Calculated properties

At the ωB97M-V/SMD//B3LYP-D4 level, the third transition state in the aqueous cleavage of the Si-N bond of SiF3-N(SiH3)2 (a cluster model of silicon nitride) by water (helped by H2PO4⁻) (3 further explicit waters, etchant at 1 mol/L, associative path; at this point: Si-O breaks and H transfer) shows a Si-N Wiberg bond order (bond to the leaving group) of 0.65, a net atomic charge of the silicon centre from intrinsic atomic orbitals of 1.91 e and a net atomic charge of the leaving N from IAO population analysis of -1.32 e.